With r2SCAN+rVV10, we obtain for wurtzite-structure Al0.75Sc0.25N with 8.33% of its cation sites occupied by Ga (film orientation (0001), +1% biaxial strain, single quasi-random Al32Sc12Ga4N48 supercell, lowest unconstrained path located for switching 48 formula units) a transition-state volume per cation of 22.93 Å³, a c/a ratio at the saddle point of 1.535 and a calculated VBM–CBM gap (at the transition state) of 3.13 eV. With r2SCAN+rVV10, we obtain for the noncentrosymmetric orthorhombic Pca2₁ polymorph of HfO2 ((011) orientation, +2% biaxial strain, uniform P reversal, +P → tetragonal → -P) (remark: the tetragonal structure is distorted) a transition-state volume per cation of 34.02 Å³ and a calculated VBM–CBM gap (at the transition state) of 5.11 eV. Calculations on O-deficient monoclinic ZrO2 (P21/c) with 3.12% of O sites vacant and uncompensated (in its most stable orientation for a coherent match to the (111) plane of the polar polymorph under +2% biaxial strain, Zr32O62 supercell) with r2SCAN+rVV10 yield a V per cation of 33.82 Å³ and a mean in-plane stress (tensile positive) of -1.7 GPa. With r2SCAN+rVV10, we obtain for GaN, layered hexagonal, buckling suppressed by constraint, Gd dopant on 16.7% of cation sites (epitaxially strained to the (0001) plane of the wurtzite phase at +3% biaxial strain, single Ga40Gd8N48 SQS) a V per cation of 24.28 Å³, a lattice parameter ratio c/a of 1.441 and a mean in-plane stress (tensile positive) of -3.4 GPa. With r2SCAN+rVV10, we obtain for Al-substituted polar orthorhombic Hf0.5Zr0.5O2 with Al on 6.25% of cation sites and 1.56% of the O sites vacant to compensate it (-3% biaxially strained (001) film, disorder represented by a single Hf15Zr15Al2O63 SQS, concerted polarization flip via Pbcm as the oxygens pass between cations from one side of their plane to the other) a transition-state volume per cation of 31.79 Å³ and a calculated VBM–CBM gap (at the transition state) of 3.77 eV. Calculations on Si-doped tetragonal HfO2 (P42/nmc) with 6.25% of the cation sites substituted (lattice-matched to the polar phase's (111) plane under -2% biaxial strain, own minimum-energy orientation, cation disorder from a single Hf30Si2O64 SQS) with r2SCAN+rVV10 (remark: the tetragonal cell is distorted, and is tetragonal only on average) yield a V per cation of 33.13 Å³ and a mean in-plane stress (tensile positive) of 0.3 GPa. Calculations on tetragonal (P42/nmc) HfO2:Lu with Lu at a cation-site fraction of 12.5% and compensating V_O at an O-site fraction of 3.12% (cell and ions relaxed to zero stress, single Hf28Lu4O62 SQS cell) with r2SCAN+rVV10 yield a V per cation of 33.05 Å³. With r2SCAN+rVV10, we obtain for HfO2 with the monoclinic P21/c structure, Al acceptors on 6.25% of the cation sublattice, O-site vacancies (1.56%) providing charge compensation (lattice-matched to the polar phase's (001) plane under 0% biaxial strain, own minimum-energy orientation, cation disorder from a single Hf30Al2O63 SQS) a V per cation of 33.81 Å³ and a mean in-plane stress (tensile positive) of 0.0 GPa. Calculations on HfO2 (Pbcn, SG 60) with titanium at 6.25% of cation sites (lattice-matched to the polar phase's (001) plane under -3% biaxial strain, own minimum-energy orientation, cation disorder from a single Hf30Ti2O64 SQS) with r2SCAN+rVV10 yield a V per cation of 35.43 Å³ and a mean in-plane stress (tensile positive) of -5.7 GPa. Calculations on In-doped zinc-blende Al0.75Sc0.25N (16.7% of cations replaced) (cell and ions relaxed to zero stress, single Al28Sc12In8N48 SQS cell) with r2SCAN+rVV10 yield a V per cation of 24.15 Å³. Calculations on wurtzite AlN with Cr on 50% of the cation sites (stress-free, one quasi-random Al24Cr24N48 cell, uniform polarization reversal through the layered hexagonal structure) with r2SCAN+rVV10 (remark: an electronic state is unsure) yield a transition-state volume per cation of 20.82 Å³ and a c/a ratio at the saddle point of 1.319. With r2SCAN+rVV10, we obtain for wurtzite-structure ZnO with 8.33% of its cation sites occupied by Be (stress-free, single Zn44Be4O48 special quasirandom structure, collective polarization reversal through the hexagonal-BN-like intermediate) a transition-state volume per cation of 21.80 Å³, a c/a ratio at the saddle point of 1.352 and a calculated VBM–CBM gap (at the transition state) of 1.64 eV.